Calculated properties

| Compound | Symmetry | System | Method | Remark | Result |
|---|---|---|---|---|---|
| ordered K$_{0.5}$Na$_{0.5}$CuTe$_{0.75}$Se$_{0.25}$ | Cm | - | PBEsol | - | aggregate shear-wave velocity V$_{S}$ 2.113 km s⁻¹; Debye temperature (elastic) 240.4 K |
| In2Ga3As4Sb | Cm | - | GFN1-xTB (tight binding) | without LO-TO splitting | highest phonon wavenumber at q = 0 (without LO–TO splitting) 258 1/cm |
| ordered RuRh$_{2}$In$_{2.5}$Ga$_{0.5}$ | I4mm | uniaxial strain ε = +2% along [110] | PET-MAD-S 1.6 (machine-learned potential) | - | softest optical mode frequency at q = 0 (negative if unstable) 62.24 1/cm |
| Zn3Ga3Sb2AsS3 | Cm | - | PET-OMat-S (machine-learned potential) | - | enthalpy of formation -0.4 eV atom⁻¹ |
| ordered Al$_{0.5}$In$_{0.5}$N | P$\bar{4}$m2 | - | LDA | - | mean atomic volume 12 Å³ per atom |
| LaAl$_{2}$GaN$_{4}$ (lanthanum aluminum gallium nitride) | Pmm2 | - | r2SCANh | - | computed band gap E$_{g}$ 1.9 eV |
| RhPt$_{5}$ intermetallic | Cmmm | (010) biaxial strain, ε = -1.5% | HSE06 | - | mean atomic volume 15 Å³ per atom |
| SnHgS$_{2}$ (tin mercury sulfide) | P3m1 | - | LDA | doubtful: it relaxed to a cell whose proportions differ from the given one's by over 8%; without LO-TO splitting | highest phonon wavenumber at q = 0 (without LO–TO splitting) 342 1/cm |
| Hf$_{2}$Co intermetallic | I4/mcm | - | PBEsol | - | DOS within ~0.2 eV of E$_{F}$ 1.066 states/eV per atom; Hill shear modulus 33.19 GPa; polycrystalline Young's modulus (Hill) 92.41 GPa; elastic tensor component C$_{11}$ 197.5 GPa; elastic tensor component C$_{12}$ 175.0 GPa; elastic tensor component C$_{13}$ 84.15 GPa |
| Ba2Cu3S5 | Cmmm | - | PBEsol+DMFT | - | largest long-lived d-shell local moment in the paramagnetic state 0.030 Bohr magnetons; largest instantaneous d-shell moment m$_{inst}$ 0.483 Bohr magnetons; effective mass enhancement 1.007 |
| PtRuAl$_{2}$ intermetallic | Fm$\bar{3}$m | - | r2SCAN | - | enthalpy of formation -1.0 eV atom⁻¹ |
| Ni$_{2}$Sn$_{3}$ intermetallic | P$\bar{3}$m1 | - | r2SCAN | - | DOS within ~0.2 eV of E$_{F}$ 0.512 states/eV per atom; polarization-averaged intraband plasma energy 6.699 eV; Drude plasma frequency for light polarized in the basal plane 6.668 eV; c-axis unscreened plasma energy 6.761 eV; direction-averaged ρλ 9.229 10⁻¹⁶ Ω m²; ρ$_{0λ}$ within the basal plane 9.552 10⁻¹⁶ Ω m² |
| MgBeCd4Se2Te4 | C2 | - | r2SCAN | - | d$_{min}$(Cd–first shell) 2.680 Å; d$_{max}$ from Cd to its first coordination shell 2.824 Å |
| magnesium carbodiimide | R$\bar{3}$m | uniaxial strain ∥ [0001]: +3%, transverse dimensions constant | r2SCAN | - | E$_{strained}$ − E$_{unstrained}$ 11.69 meV/atom; uniaxial stress (+ tensile, − compressive) 11.75 GPa |
| TaSiTe | P4/nmm | - | rVV10 | - | DOS within ~0.4 eV of E$_{F}$ 0.454 states/eV per atom |
| CoNi$_{3}$Si$_{8}$ (cobalt nickel silicide) | Cmmm | - | r2SCAN | - | mean atomic volume 13 Å³ per atom |
| Zr4CoPd | I422 | - | PBEsol | - | mean atomic volume 19 Å³ per atom |
| FrBe$_{2}$BO$_{3}$F$_{2}$ | R32 | (0001) biaxial strain, ε = -1% | rSCAN | - | computed band gap E$_{g}$ 6.1 eV |
| MnWO4 | P-1 | - | PBEsol | not the ground state; doubtful: it relaxed to a cell whose proportions differ from the given one's by over 8% | softest optical mode frequency at q = 0 (negative if unstable) 92.11 1/cm |
| Na2AgAsTe4 | I-4 | - | PBEsol | - | enthalpy of formation -0.3 eV atom⁻¹ |
| Cd2MgZnS2Se2 | Pm | - | r2SCAN | - | average high-frequency dielectric constant 5.363; zero-frequency electronic refractive index (directional average) 2.316 |
| phosphorus(III) fluoride | Ama2 | P = 0.5 GPa | r2SCAN+D3(BJ) | doubtful | mean atomic volume 16 Å³ per atom |
| Ba$_{2}$LiO$_{2}$Br | R$\bar{3}$m | - | PBEsol | doubtful | hole effective mass (harmonic mean over directions) 1.817 m_e |
| ordered Al$_{0.8}$Ga$_{0.2}$Sb$_{0.8}$As$_{0.2}$ | Imm2 | - | PBEsol | - | CBM effective mass 0.09 m_e |
| Li$_{2}$MnSnSe$_{4}$ (lithium manganese tin selenide) | I$\bar{4}$ | under biaxial strain of +3% in the (001) plane, other dimensions fixed | PBEsol+U+SOC | - | highest spin moment of any atom 4.583 Bohr magnetons; largest magnitude of the atomic orbital moment μ$_{L}$ 0.006 Bohr magnetons |
| GeSi3 | P-4m2 | +1.5% biaxial strain in the (001) plane | r2SCAN | - | computed band gap E$_{g}$ 0.5 eV |
| In$_{2}$Ga$_{4}$PAs$_{5}$ | Pmm2 | - | B3LYP | - | softest optical mode frequency at q = 0 (negative if unstable) 52.64 1/cm |
| Rb$_{4}$AuBr$_{3}$ (rubidium gold bromide) | Cmmm | - | GAM | - | CBM effective mass 0.58 m_e |
| BaSr2Zn3O6 | C2 | - | r2SCAN | - | mean atomic volume 16 Å³ per atom |
| CsSrH2F | P4/mmm | at 0.5 GPa | r2SCAN+D3(BJ)-ATM | without LO-TO splitting | highest phonon wavenumber at q = 0 (without LO–TO splitting) 1111 1/cm |
| RuCoGa$_{2}$ intermetallic | C2/m | - | r2SCAN | - | mean atomic volume 13 Å³ per atom |
| Ti2HfSn | Cmcm | - | PBEsol | without LO-TO splitting | highest phonon wavenumber at q = 0 (without LO–TO splitting) 270 1/cm |